Simulation summary

When an O atom (bonded to 1 In, 1 Ga and 2 Zn; 3.42 Å from the defect) at an O vacancy (charge +2; the missing O was bonded to 2 Ga and 1 Zn; nearest metals Ga at 1.8 Å, Zn at 2.0 Å, Ga at 2.1 Å, Ga at 3.3 Å and Ga at 3.7 Å) in low-density amorphous InGaZnO4 (5.53 g/cm³) is calculated with r2SCAN (remark: such values missed their lab check; a learned potential made the glass; the sign means little, as η is near 1), the ¹⁷O NMR quadrupolar coupling parameter C_Q is 2.70 MHz and the asymmetry ηQ of the quadrupole coupling tensor is 0.97.